{"compound": "beta-trisilicon tetranitride", "space_group": "#176", "system": "C(N)–H(i), on N bonded to 3 Si at 1.74 Å on average, magnetization 1 μB per cell at charge -1 and 0 μB per cell at charge -2, not the lowest-energy form at charge -1", "method": "HISS", "remark": "one charge is never the lowest (negative U); the pair isn't bound at some charges; one vibration describes it poorly; such barriers missed their lab check, and real ones can be far lower", "classical capture barrier from the configuration-coordinate curves (electron capture at charge -1) [eV]": 0.14}
{"compound": "tetragonal germanium(IV) oxide", "system": "N(O) center, overall spin moment 0 μB when the defect charge is +5, 1 μB when it is +4, metastable arrangement when it is +5", "method": "HISS", "remark": "it has rearranged away from the named sites; the same atoms are lower as another defect; an unsure charge correction; from an extrapolated curve; such barriers missed their lab check, and real ones can be far lower", "classical capture barrier from the configuration-coordinate curves (electron capture at charge +5) [eV]": 1.20}
{"compound": "diamond-cubic germanium", "space_group": "#227", "system": "In(Ge)–In(Ge), spin magnetic moments of 1 and 0 μB in charge states -1 and -2, respectively", "method": "DD-r2SCAN", "remark": "the pair isn't bound at some charges; from an extrapolated curve; such barriers missed their lab check, and real ones can be far lower", "classical capture barrier from the configuration-coordinate curves (hole capture at charge -2) [eV]": 0.51}
{"compound": "zinc-blende CdTe", "space_group": "F-43m", "system": "Ru on Cd's site, net spin 4 μB at charge 0 and 3 μB at charge -1", "method": "DD-r2SCAN", "remark": "such barriers missed their lab check, and real ones can be far lower", "classical capture barrier from the configuration-coordinate curves (electron capture at charge 0) [eV]": 0.25, "Marcus capture barrier (electron capture at charge 0) [eV]": 0.27, "Marcus capture barrier (hole capture at charge -1) [eV]": 2.42}
{"compound": "zinc-blende GaP", "space_group": "F-43m", "system": "Pt on Ga's site, net spin 1 μB at charge 0 and 0 μB at charge -1", "method": "r²SCAN", "remark": "the spin is unsure; a lower electronic state was found; from an extrapolated curve; such barriers missed their lab check, and real ones can be far lower", "classical capture barrier from the configuration-coordinate curves (hole capture at charge -1) [eV]": 0.44}
{"compound": "elemental silicon-I", "system": "Tc(Si) center, spin magnetic moments of 2 and 1 μB in charge states +1 and 0, respectively", "method": "DD-r2SCAN", "remark": "such barriers missed their lab check, and real ones can be far lower", "classical capture barrier from the configuration-coordinate curves (hole capture at charge 0) [eV]": 0.00, "Marcus capture barrier (hole capture at charge 0) [eV]": 0.00}
{"compound": "indium gallium zinc oxide (InGaZnO4)", "space_group": "#10", "system": "N(O)–Si(Ga), cation-ordered cell, O site with 2 Ga + 2 Zn neighbours and average bond length 2.03 Å, M = 1 μB at charge +3, M = 0 μB at charge +2", "method": "DD-r2SCAN", "remark": "the pair isn't bound at some charges; the carrier changes its orbital on the way; such barriers missed their lab check, and real ones can be far lower", "classical capture barrier from the configuration-coordinate curves (electron capture at charge +3) [eV]": 0.20, "Marcus capture barrier (electron capture at charge +3) [eV]": 0.17, "Marcus capture barrier (hole capture at charge +2) [eV]": 0.03}
{"compound": "baddeleyite-type hafnium(IV) oxide", "system": "C(O)–Sn(Hf), on O bonded to 4 Hf at 2.20 Å on average, magnetization 2 μB per cell at charge 0 and 1 μB per cell at charge -1, not the lowest-energy form at charge 0", "method": "DD-r2SCAN", "remark": "one charge is never the lowest (negative U); the host also self-traps holes; such barriers missed their lab check, and real ones can be far lower", "classical capture barrier from the configuration-coordinate curves (hole capture at charge -1) [eV]": 1.25, "Marcus capture barrier (hole capture at charge -1) [eV]": 1.06}
{"compound": "alpha-aluminum(III) oxide", "system": "W(Al) center, spin magnetic moments of 0 and 1 μB in charge states -3 and -4, respectively", "method": "HISS", "remark": "one charge is never the lowest (negative U); an unsure charge correction; one vibration describes it poorly; a lower state was found; such barriers missed their lab check, and real ones can be far lower", "classical capture barrier from the configuration-coordinate curves (electron capture at charge -3) [eV]": 0.95}
{"compound": "4H-carborundum", "space_group": "#186", "system": "Ge(Si)–Mg(Si), Si(h) and Si(k) sites, total magnetization 3 μ_B (q = +1) and 2 μ_B (q = 0)", "method": "HSE", "remark": "the pair isn't bound at some charges; such barriers missed their lab check, and real ones can be far lower", "classical capture barrier from the configuration-coordinate curves (hole capture at charge 0) [eV]": 0.00, "Marcus capture barrier (hole capture at charge 0) [eV]": 0.00}
{"compound": "beta-gallium sesquioxide", "system": "Pd(Ga) center, Ga site type: 6 × O at mean 2.00 Å, spin polarization 0 μB at q = +1 and 1 μB at q = 0", "method": "HSE", "remark": "from an extrapolated curve; such barriers missed their lab check, and real ones can be far lower", "classical capture barrier from the configuration-coordinate curves (electron capture at charge +1) [eV]": 0.08}
{"compound": "HfZrO4", "space_group": "Pc", "system": "Y on Zr's site next to interstitial H, net spin 1 μB at charge -1 and 0 μB at charge -2, in a metastable form at charge -1", "method": "HISS", "remark": "one charge is never the lowest (negative U); such barriers missed their lab check, and real ones can be far lower", "classical capture barrier from the configuration-coordinate curves (electron capture at charge -1) [eV]": 0.07, "Marcus capture barrier (electron capture at charge -1) [eV]": 0.15}
{"compound": "B4 zinc monoxide", "system": "Os(Zn) center, overall spin moment 2 μB when the defect charge is +2, 3 μB when it is +1, metastable arrangement when it is +2", "method": "HSE", "remark": "a lower electronic state was found; the spin is unsure; from an extrapolated curve; such barriers missed their lab check, and real ones can be far lower", "classical capture barrier from the configuration-coordinate curves (electron capture at charge +2) [eV]": 0.14, "Marcus capture barrier (electron capture at charge +2) [eV]": 0.13, "Marcus capture barrier (hole capture at charge +1) [eV]": 0.14}
{"compound": "zinc-blende gallium monoarsenide", "space_group": "#216", "system": "Ta(Ga) center, spin magnetic moments of 1 and 2 μB in charge states +1 and 0, respectively", "method": "r²SCAN", "remark": "from an extrapolated curve; such barriers missed their lab check, and real ones can be far lower", "classical capture barrier from the configuration-coordinate curves (hole capture at charge 0) [eV]": 0.25}
{"compound": "alpha-quartz silicon(IV) oxide", "space_group": "#154", "system": "S(O)–Li(i), spin magnetic moments of 0 and 1 μB in charge states +1 and 0, respectively", "method": "r²SCAN", "remark": "a lower electronic state was found; one charge is never the lowest (negative U); the pair isn't bound at some charges; one vibration describes it poorly; such barriers missed their lab check, and real ones can be far lower", "classical capture barrier from the configuration-coordinate curves (hole capture at charge 0) [eV]": 0.90}
{"compound": "wurtzite gallium mononitride", "system": "As(N)–Vac(N), spin magnetic moments of 1 and 0 μB in charge states +2 and +1, respectively", "method": "r²SCAN", "remark": "one charge is never the lowest (negative U); one charge would lose its carrier to a band; such barriers missed their lab check, and real ones can be far lower", "classical capture barrier from the configuration-coordinate curves (hole capture at charge +1) [eV]": 0.18}
{"compound": "anatase titanium(IV) oxide", "space_group": "#141", "system": "Mn(Ti) center, spin magnetic moments of 4 and 5 μB in charge states -1 and -2, respectively", "method": "HISS", "remark": "the carrier changes its orbital on the way; such barriers missed their lab check, and real ones can be far lower", "classical capture barrier from the configuration-coordinate curves (electron capture at charge -1) [eV]": 0.07, "Marcus capture barrier (electron capture at charge -1) [eV]": 0.05}